* r-BN (R3m), sheet, 5 layers: TPSS effective mass of electrons 0.48 m₀
* rhombohedral InAlSnGeO6 (R3): LAK effective mass of electrons 1.08 m₀
* monoclinic TiHf2S6 (C2/m): DFT-PBE (remark: doubtful) effective mass of electrons 0.71 m₀
* monoclinic YKC4 (C2/m): DFT (LDA) effective mass of electrons 0.75 m₀
* monoclinic AlGaInSb2As (C2): DFT-PBEsol (remark: doubtful: the gap is so narrow that the bands may be inverted) effective mass of electrons 0.02 m₀
* alpha-ZrNBr: PBE+D3(BJ) (remark: doubtful) effective mass of electrons 0.47 m₀
* rhombohedral MgGeTiSnO6 (R3): PBEsol+U effective mass of electrons 0.68 m₀
* hexagonal GaInS2 (P63mc): WC effective mass of electrons 0.15 m₀
* hexagonal Ga2TeSe (P63mc), ultrathin sheet, layer count 1: PBE+D3 effective mass of electrons 0.16 m₀
* monoclinic Lu4O3S3 (Pm): DFT-PBEsol effective mass of electrons 0.71 m₀
* hexagonal MgTlCl3 (P63/mmc): DFT-PBEsol effective mass of electrons 0.41 m₀
* orthorhombic SnSi2C3 (Cmc21): PBE+D3 effective mass of electrons 0.34 m₀
* rhombohedral Sn2Ni2ZrHf (R3m): DFT-PBE effective mass of electrons 0.54 m₀
* Cd2Zn8Te5SSe4 (Pm): DFT (LDA) effective mass of electrons 0.08 m₀
* WMoSTe3 (Pm): rev-vdW-DF2 effective mass of electrons 0.60 m₀
* Cd2Hg2MgZnTe6 (C2): DFT-r2SCAN effective mass of electrons 0.08 m₀
* trigonal Sn2SeS3 (P-3m1): DFT (LDA) effective mass of electrons 0.38 m₀
* monoclinic GaAgBr4 (C2/m): PBE+D3(BJ) effective mass of electrons 0.35 m₀
* orthorhombic CdSr5O6 (Pmmm): PBE+D3 effective mass of electrons 0.41 m₀
* rhombohedral In3ScO6 (R3): DFT-PBEsol effective mass of electrons 0.27 m₀
* monoclinic AsPTe3 (C2/m), ultrathin sheet, layer count 1: r2SCAN+D3(BJ) effective mass of electrons 0.13 m₀
* rhombohedral AlGa2InO6 (R3): DFT-PBEsol effective mass of electrons 0.24 m₀
* rhombohedral ZnSnSe2 (R3m), ultrathin sheet, 2 monolayers: PBE+D3(BJ) effective mass of electrons 0.43 m₀
* Sb4Se3Te3 (P2/m), sheet, 2 layers: r2SCAN+rVV10 effective mass of electrons 0.13 m₀
* tetragonal SnSi5 (I-4m2): rSCAN effective mass of electrons 0.29 m₀
* Sn2PtSSe5 (Cm), sheet, 2 layers: DFT-r2SCAN (remark: doubtful) effective mass of electrons 0.67 m₀
* rhombohedral SnScSbTe4 (R3m): vdW-DF2 effective mass of electrons 0.34 m₀
* HfTi2SnO8 (P3m1): DFT-PBE (remark: doubtful) effective mass of electrons 5.63 m₀
* monoclinic Sn4HfS10 (C2/m): PBE+D3(BJ) (remark: doubtful) effective mass of electrons 0.66 m₀
* cubic Al4As3P (P-43m): DFT-r2SCAN effective mass of electrons 0.30 m₀
* monoclinic Na2Sb2TeSe3 (Pm): PW91 effective mass of electrons 0.16 m₀
* triclinic GaCs4B3Se12 (P1): mBJ effective mass of electrons 2.66 m₀